When Al(CH3)2I on Al-terminated D0₂₃-ZrAl3(110) is calculated with detailed balance with unit sticking on r²SCAN+rVV10//rev-vdW-DF2 (remark: the same calculation in rev-vdW-DF2 missed its lab check on binding energies; some starts fell apart, so it may be short-lived), the common logarithm of the desorption rate coefficient k_des in s⁻¹ at 200 °C is 1.8, the common logarithm of the desorption rate coefficient k_des in s⁻¹ at 300 °C is 4.6 and the common logarithm of the desorption rate coefficient k_des in s⁻¹ at 400 °C is 6.5.

We ran r²SCAN+rVV10 on rutile TiO2 with 1 Zn_Ti and 2 H_i per 16-f.u. cell (space group P-1, lowest-energy configuration sampled, fully relaxed at zero pressure) (remark: not checked against measurements; the rutile cell can't hold a distortion that may lower it) and found that its effective number of neighbours coordinating zinc is 6, its largest zinc shift from the ideal position is 0.00 Å, its largest oxygen shift from the ideal position is 0.28 Å, its average H bond length is 0.979 Å, its shortest H bond length is 0.979 Å and its effective number of neighbours coordinating hydrogen is 1.

We ran HISS on Pb substituting for Cd in cubic cadmium telluride (total magnetic moment 1 μB for q = +1 and 0 μB for q = 0) (remark: this method missed its lab check) and found that its (1+/0) defect level above the top of the valence band is 0.58 eV and its (1+/0) defect level below the bottom of the conduction band is 1.27 eV.

We ran HISS on O_i in the interfacial region of HfO2 on Si(001) (0.7 Å into the Si from interface 1, the upper (001) face of Si against HfO2, bonded to 2 Hf + 1 Si at charge 0, bonded to 3 Hf at charge -2) (remark: one site in one model; includes a wider rearrangement of the stack; its rebonding leaves an atom further out short of a bond; the defect moves or rebonds away from this site; not converged with the cell's size; its depth differs with its charge; the same calculation in HSE06 missed its lab check) and found that its U_eff (q = -1) is -2.32 eV.

When the gas-phase addition OsO4 + SiH2Cl2 → OsO3(SiH2ClO)Cl is calculated with PBE0-D3(BJ)//ωB97X-D3(BJ) (remark: not checked against measurements), the 298 K reaction enthalpy is 57.0 kJ mol⁻¹.

When a complex of a missing O atom and Y substituting for Al in sapphire (aluminium oxide) (total magnetic moment 1 μB for q = +3 and 0 μB for q = +2) is calculated with HISS + one-dimensional multiphonon theory with HSE06 coupling (remark: the repulsion is overstated; such values missed their lab check badly, and real capture can be far faster), the direct NMP hole capture cross section, 300 K, charge state +2 is 5e-22 cm².

We ran r²SCAN+rVV10 on wz-Zn0.67Mg0.33O with a cation-site Sr concentration of 16.7% (0 GPa, Zn24Mg16Sr8O48 quasirandom supercell, single configuration) and found that its average Born dynamical charge of O transverse to the c axis is -2.01 e and its mean transverse (Born) effective charge Z*_T of O for displacement and polarization along c is -2.07 e.

When the recoil ejection of TiO2 from the surface of (100) surface of TiN, initially bare, where 1.4 N per nm² are each replaced by 2 O (E_kick = 13.15 eV away from the surface along its normal, on TiO2 as a whole incl. bridging ligands, single run, 4 Ti-N and 4 O-Ti anchoring bonds, Ti 1.65 Å below the topmost atom, 0.71 nm² cell, 0 K) is calculated with r²SCAN molecular dynamics, the ΔE_pot at 9.37 fs is 1.18 eV, the ΔE_pot at 19.65 fs is 3.45 eV, the ΔE_pot at 31.22 fs is 5.42 eV, the ΔE_pot at 44.32 fs is 6.80 eV, the ΔE_pot at 59.04 fs is 8.57 eV and the ΔE_pot at 77.97 fs is 9.50 eV.